Simulation summary

With PBE, we obtain for a two-dimensional structure of copper(II) chloride (CuCl$_2$) (-3% uniaxial strain in its plane, at right angles to a shortest lattice vector) (remark: doubtful) an ionization potential of 6.61 eV.